Calculated properties

With r2SCAN, we obtain for SnHgBeSe4 (space group I-4, tetragonal) an elastic Debye temperature of 205.5 K. With r2SCAN, we obtain for Sn2Ru (space group P4/mmm, tetragonal) an elastic Debye temperature of 293.6 K. Calculations on In3Ga2AlP6 (space group Pm) with PET-OMat-S (machine-learned potential) yield an elastic Debye temperature of 353.2 K. Calculations on Sc2AsSe (space group Pmmn, orthorhombic) with r2SCAN yield an elastic Debye temperature of 414.6 K. Calculations on ZrSc5Ru8In2 (space group P2/m) with r2SCAN yield an elastic Debye temperature of 381.9 K. With PBEsol, we obtain for InGaPSb (space group P2221) an elastic Debye temperature of 265.3 K. Calculations on CaRb2Cl2I2 (space group I4/mmm, tetragonal) with PBEsol yield an elastic Debye temperature of 151.9 K. Calculations on AlRu5W2 (space group Amm2, orthorhombic) (on the lattice of W2Ru5Co) with r2SCAN yield an elastic Debye temperature of 392.6 K. With PBEsol, we obtain for Zn2BeTe2Se (space group Cm, monoclinic) an elastic Debye temperature of 265.1 K. Calculations on AlCo3Mo2 (space group P63/mmc, hexagonal) with EAM (force field) yield an elastic Debye temperature of 336.7 K. With LDA, we obtain for NiCo3Nb2Si4 (space group P-4m2, tetragonal) an elastic Debye temperature of 562.3 K. Calculations on Zn5HgS5Se (space group P3m1, trigonal) with LDA yield an elastic Debye temperature of 293.9 K. With r2SCAN, we obtain for AuNaI6 (space group P-1, triclinic) an elastic Debye temperature of 81.56 K. With PBEsol, we obtain for Zn4Hg3CdS8 (space group P3m1, trigonal) an elastic Debye temperature of 235.5 K. Calculations on Ir2FeCr (space group Pmmm, orthorhombic) with PBEsol yield an elastic Debye temperature of 462.2 K. Calculations on Cs2S5 (dicesium pentasulfide) (space group C2/m, monoclinic) with r2SCAN yield an elastic Debye temperature of 183.0 K.